Formula  Case  Theory  Remark  ΔE per atom relative to bulk metal [eV]  Binding energy per atom relative to free atoms (positive = bound) [eV]
5-atom Zn nucleus on a substrate-free MoS2 monolayer with one S vacancy for every 16 top S sites  minimum-energy configuration found, non-reacted with the surface  rev-vdW-DF2  the same calculation in r2SCAN+rVV10 missed its lab check; a cluster changed between flat and heaped in this method; the flat form isn't level  0.50  0.60
Al_3 adsorbed on pristine rutile TiO2(110)  minimum-energy configuration found, non-reacted with the surface  DFT (PBEsol)  the same calculation in r2SCAN+rVV10 missed its lab check; an atom lies within the surface; the lowest form lies wholly beneath the top layer; depends on the slab's thickness  -0.95  4.76
3-atom zinc cluster on the bare (0001) face of β-Si3N4  minimum-energy configuration found, non-reacted with the surface  rev-vdW-DF2  the same calculation in r2SCAN+rVV10 missed its lab check; the surface is metastable, as it has a lower form  -0.67  1.77